Computed values

Task: estimate the rVV10 result for HoIr (Pm-3m) (remark: 4f moments left out).
Answer: spin moment per Ir atom 0.00 Bohr magnetons

Task: estimate the r2SCAN meta-GGA result for B2 LuIr.
Answer: spin moment per Ir atom 0.10 Bohr magnetons